We ran r²SCAN on B2 TiRu (Pm-3m) (-2.4% biaxial strain in the (001) plane, other dimensions held) and found that its density of states N(E) averaged over approximately EF ± 0.2 eV is 0.228 states/eV per atom, its average electron speed at the Fermi level is 7.811 10⁵ m/s, its strain energy per atom is 33.62 meV per atom and its mean in-plane normal stress in the tension-positive convention is -15.38 GPa.
We ran GGA-PBEsol on Hf2TiCN2 (I4mm) (+0.5% biaxial strain in the (001) plane) and found that its density of states N(E) averaged over approximately EF ± 0.2 eV is 0.321 states/eV per atom, its strain energy per atom is 1.097 meV per atom and its mean in-plane normal stress in the tension-positive convention is 3.214 GPa.
We ran r²SCAN+rVV10 on monoclinic TaMoSe4 (P2/m) (at 0.5 gigapascals) and found that its density of states N(E) averaged over approximately EF ± 0.2 eV is 0.513 states/eV per atom.
We ran LAK on monoclinic TiInN2 (C2/m) and found that its density of states N(E) averaged over approximately EF ± 0.2 eV is 0.391 states/eV per atom.
When trigonal CoCuAl (P3m1) is calculated with GGA-PBEsol, the density of states N(E) averaged over approximately EF ± 0.2 eV is 0.872 states/eV per atom, the average electron speed at the Fermi level is 2.539 10⁵ m/s and the spin polarisation near the Fermi level is -52.73 %.
We ran vdW-DF-C09 on B2NSb (P-3m1) and found that its density of states N(E) averaged over approximately EF ± 0.2 eV is 0.209 states/eV per atom.
When monoclinic MoCrSi2 (P21) ((100) in-plane biaxial strain of -0.8%) is calculated with r²SCAN, the density of states N(E) averaged over approximately EF ± 0.2 eV is 0.803 states/eV per atom, the strain energy per atom is 2.381 meV per atom and the mean in-plane normal stress in the tension-positive convention is -3.699 GPa.
We ran GGA-PBE on tetragonal Co4Al3Fe (P4/mmm) ((100) in-plane biaxial strain of +2%) and found that its density of states N(E) averaged over approximately EF ± 0.2 eV is 0.358 states/eV per atom, its spin polarisation near the Fermi level is 44.86 %, its maximum atom-resolved spin moment is 2.798 μ_B, its strain energy per atom is 6.401 meV per atom and its mean in-plane normal stress in the tension-positive convention is 4.780 GPa.
We ran GGA-PBE on tetragonal FeIr3Ni3Ge (P4mm) (remark: not the ground state) and found that its density of states N(E) averaged over approximately EF ± 0.2 eV is 0.996 states/eV per atom, its spin polarisation near the Fermi level is 3.88 % and its maximum atom-resolved spin moment is 2.720 μ_B.
When cubic AsS (Fm-3m) is calculated with MS2 (remark: doubtful), the density of states N(E) averaged over approximately EF ± 0.2 eV is 0.688 states/eV per atom and the average electron speed at the Fermi level is 11.15 10⁵ m/s.
When Mn3HgSTe3 (P3m1) (on the lattice of Mg3HgSTe3) is calculated with GGA-PBEsol (remark: doubtful), the density of states N(E) averaged over approximately EF ± 0.2 eV is 0.202 states/eV per atom and the spin polarisation near the Fermi level is -31.12 %.
We ran vdW-DF2 on hexagonal WMoCo6 (P-6m2) (-2% uniaxial deformation along [11-20]) and found that its density of states N(E) averaged over approximately EF ± 0.2 eV is 0.730 states/eV per atom, its spin polarisation near the Fermi level is -10.25 % and its maximum atom-resolved spin moment is 0.381 μ_B.
We ran GGA-PBE on monoclinic Ta5Nb (P2/m) ((001) in-plane biaxial strain of +0.5%) and found that its density of states N(E) averaged over approximately EF ± 0.2 eV is 1.330 states/eV per atom.
When CoNi3SiPb3 (Pm) is calculated with DFT-LDA, the density of states N(E) averaged over approximately EF ± 0.2 eV is 0.508 states/eV per atom.
We ran GGA-PBE on Ni2Pt2GeSi3 (Pm) (+1.6% uniaxial strain along [010], other dimensions held) (remark: doubtful: the k-mesh, or the interpolation on it, may be too coarse) and found that its density of states N(E) averaged over approximately EF ± 0.2 eV is 0.305 states/eV per atom.
We ran WC on rhombohedral PdCoOSe (R3m) (+0.75% uniaxial deformation along [0001]) and found that its density of states N(E) averaged over approximately EF ± 0.2 eV is 0.701 states/eV per atom and its average electron speed at the Fermi level is 2.007 10⁵ m/s.
We ran GGA-PBEsol on tetragonal Au2Ag3Zn3 (P4mm) (remark: doubtful) and found that its density of states N(E) averaged over approximately EF ± 0.2 eV is 0.278 states/eV per atom.
We ran RPBE on rhombohedral TiTe2 (R3m) (remark: doubtful) and found that its density of states N(E) averaged over approximately EF ± 0.2 eV is 0.492 states/eV per atom.
When tetragonal Cd4SnS3Te2 (I4mm) (fixed Pb4SnS3Te2 cell) is calculated with DFT-LDA, the density of states N(E) averaged over approximately EF ± 0.2 eV is 0.186 states/eV per atom.
When K2Au3 (Immm) is calculated with r²SCAN, the density of states N(E) averaged over approximately EF ± 0.2 eV is 0.197 states/eV per atom.
We ran PBE+D3(BJ) on trigonal TaMoSSe3 (P3m1) ((0001) in-plane biaxial strain of +2%) and found that its density of states N(E) averaged over approximately EF ± 0.2 eV is 0.451 states/eV per atom, its strain energy per atom is 10.32 meV per atom and its mean in-plane normal stress in the tension-positive convention is 4.219 GPa.
We ran r²SCAN on orthorhombic Sn2GePb (Pmm2) (+2.4% [010]/[001] shear strain) and found that its density of states N(E) averaged over approximately EF ± 0.2 eV is 0.103 states/eV per atom.
When TiTaS2Te2 (P-6m2) (at 1 GPa) is calculated with DFT-LDA, the density of states N(E) averaged over approximately EF ± 0.2 eV is 0.754 states/eV per atom.
We ran SCAN on orthorhombic CuGe3Te4 (Cmmm) and found that its density of states N(E) averaged over approximately EF ± 0.2 eV is 0.425 states/eV per atom.